## Zr4N5 [C2/m], (201) surface
r2SCAN results
r2SCAN-calculated hydrogen adsorption energy ΔE_H: -0.45 eV

## (110) CsCl-type TiFe surface
r2SCAN results
r2SCAN-calculated hydrogen adsorption energy ΔE_H: -1.26 eV
r2SCAN-calculated nitrogen adsorption energy ΔE_N: -2.41 eV
E_ads(H) − E_ads(N) (r2SCAN): 1.16 eV

## (112̄2) hexagonal Mn₅Si₃ surface, slab: large
r2SCAN results
r2SCAN-calculated hydrogen adsorption energy ΔE_H: -0.58 eV
r2SCAN-calculated sulfur adsorption energy ΔE_S: -2.29 eV
E_ads(H) − E_ads(S) (r2SCAN): 1.71 eV

## (211) KPd₃O₄ surface [Pm3̄n, #223]
r2SCAN results
r2SCAN-calculated hydrogen adsorption energy ΔE_H: -1.68 eV